gaseous Hf(OMe)4(AsH3), name: (arsine)tetramethoxohafnium by binary-encounter-Bethe (BEB) theory on Hartree-Fock orbitals with an ωB97M-V threshold (remark: not checked against measurements; Hartree-Fock's electronic state may differ from DFT's) → maximum total EI cross section 25.7 Å², electron energy E_max at peak ionization cross section 80 eV
gaseous VF4, name: vanadium tetrafluoride by binary-encounter-Bethe (BEB) theory on Hartree-Fock orbitals with an ωB97M-V threshold (remark: not checked against measurements; its ionization threshold is unsure; Hartree-Fock's electronic state may differ from DFT's; a structure keeps a stray imaginary mode) → maximum total EI cross section 6.31 Å², electron energy E_max at peak ionization cross section 130 eV